Simulation summary

harmonic transition-state theory on r2SCAN+rVV10//rev-vdW-DF2 run on step in which adsorbed CH3C(O)2CHC(CH2)O and adsorbed O react to give adsorbed CH3C(O)2CHC(CH)O and adsorbed OH on Ru(10-15) (remark: the same calculation in rev-vdW-DF2 missed its lab check on barriers) finished: 200 °C forward rate constant per site at unit coverages, log10(k/s⁻¹) = -6.2, 300 °C forward rate constant per site at unit coverages, log10(k/s⁻¹) = -2.9, 400 °C forward rate constant per site at unit coverages, log10(k/s⁻¹) = -0.5, 300 °C reverse rate constant per site at unit coverages, log10(k/s⁻¹) = 3.9